{"compound": "BiRuO4", "space_group": "P-1", "method": "r2SCAN meta-GGA", "maximum local moment m_max [Bohr magnetons]": 1.23, "net magnetization [T]": 0.00, "energy by which FM order is favored over the best competing order [meV per magnetic atom]": -169.5}
{"compound": "ZrCu2Cl6(001) surface", "space_group": "No. 1", "method": "r2SCAN+D4", "E_surf [J/m²]": 0.12}
{"compound": "BiGeTe3", "space_group": "No. 162", "method": "HSE06 hybrid DFT", "theoretical smallest valence-to-conduction band separation at the same k-point [eV]": 1.01}
{"compound": "Cu2GeTe3", "space_group": "Imm2", "observed": "Cu2GeTe3 (phase not stated): density 5.92 g/cm³", "method": "r2SCAN+rVV10", "volumetric mass density [g/cm³]": 6.11, "decomposition energy (negative if stable) [meV/atom]": 15, "cohesive energy (E_coh) [eV/atom]": 3.40, "electronic DOS g(EF) [per eV per atom]": 0.15}
{"compound": "Ta3SiC2(20-21) surface", "space_group": "No. 194", "method": "r2SCAN meta-GGA", "E_surf [J/m²]": 1.99}
{"compound": "LaTmCu2W4O16", "space_group": "P1", "method": "HSE06 hybrid DFT", "cell volume per atom [A^3/atom]": 13.0}
{"compound": "CdCu2GeTeS3(010) surface", "space_group": "No. 8", "method": "r2SCAN meta-GGA", "remark": "on (010), next to Cu", "ΔE‡_diss(H2*, r²SCAN) [eV]": 0.82, "DFT-r2SCAN reaction barrier for H2 dissociation starting from the free molecule and clean surface [eV]": 0.756, "ETS for H2 dissociation in r2SCAN [eV]": 0.76}
{"compound": "Mg4SiS6(100) surface", "space_group": "No. 9", "method": "r2SCAN meta-GGA", "E_surf [J/m²]": 0.49}
{"compound": "β-yttrium fluoride", "system": "Se at an interstitial site", "method": "r2SCAN, against HSE06's band edges", "donor ionization energy ΔED from the conduction band edge [eV]": 5.85, "EA − EV [eV]": 5.97, "ionization energy of the deepest defect level, measured from the nearer band edge [eV]": 4.41}
{"compound": "Ga2MgPbN4", "space_group": "No. 121", "method": "r2SCAN meta-GGA", "magnetization M [Bohr magnetons per atom]": 0.00}
{"compound": "KAsSe2", "space_group": "No. 9", "method": "r2SCAN+rVV10", "shear modulus G [GPa]": 9, "modulus of elasticity [GPa]": 23}
{"compound": "Lu2Si2O7 (lutetium pyrosilicate)", "space_group": "No. 12", "method": "a search for hops corrected in HSE06 (with a learned potential, which alone relaxed some or all structures)", "remark": "here with no correction for the supercell's size", "Em (Cu_i, lowest-barrier path, HSE06) [eV]": 0.454}
{"compound": "Nb2BaCs2O7", "space_group": "No. 12", "method": "r2SCAN meta-GGA", "volumetric mass density [g/cm³]": 5.81, "decomposition energy (negative if stable) [meV/atom]": -6, "cohesive energy (E_coh) [eV/atom]": 5.85}
{"compound": "MnHg4Te4S", "space_group": "No. 82", "method": "r2SCAN+rVV10", "magnetization M [Bohr magnetons per atom]": 0.00}
{"compound": "Ru3Tc", "space_group": "No. 194", "method": "r2SCAN meta-GGA", "shear modulus G [GPa]": 206, "modulus of elasticity [GPa]": 514}
{"compound": "Mg2GeN2(210) surface", "space_group": "No. 135", "method": "r2SCAN meta-GGA", "E_surf [J/m²]": 1.16}
{"compound": "scheelite-type sodium dysprosium tungstate", "space_group": "No. 82", "method": "DD-r2SCANH", "remark": "4f levels left out", "theoretical band gap [eV]": 6.59}
{"compound": "Hf4BaSe8", "space_group": "No. 166", "method": "r2SCAN+rVV10", "theoretical band gap [eV]": 0.00}
{"compound": "Mg2Sc2C", "space_group": "No. 164", "method": "r2SCAN meta-GGA", "bulk modulus [GPa]": 60}
{"compound": "InNi2Sc2", "space_group": "No. 127", "system": "compare: mixture", "method": "DFT-LDA", "V0 (LDA) [A^3/atom]": 15.86, "LDA formation energy [eV/atom]": -0.588}
{"compound": "In2TeSe4", "space_group": "No. 12", "method": "G0W0 with spin-orbit coupling", "theoretical band gap [eV]": 1.54}
{"compound": "Co2GdB2", "space_group": "No. 139", "method": "r2SCAN meta-GGA", "shear modulus G [GPa]": 109, "modulus of elasticity [GPa]": 264}
{"compound": "Zn2CuCa2P3", "space_group": "No. 194", "method": "the study of doping limits (r2SCAN+rVV10, against HSE06's band edges)", "E_CBM − E_pin for n-type doping [eV]": 0.44, "p-type doping limit relative to the valence band maximum [eV]": -0.65, "lower of the n-type and p-type doping limits [eV]": -0.65}
{"compound": "Ga3Sr3SbSi2O14", "space_group": "No. 150", "method": "r2SCAN+U ΔSCF, scaled to measurement", "estimated energy of the first Ce³⁺ 4f–5d absorption band [eV]": 3.74}